{"formula": "CaCu₂O₄", "sg": "I4₁/a", "case": "lanthanum-on-calcium substitution, μi fixed by the host's decomposition phases", "xc": "r2SCAN with HSE06 band edges", "remark": "further charges may be stable", "defect formation energy at the valence band maximum (q = +1) [eV]": -1.85}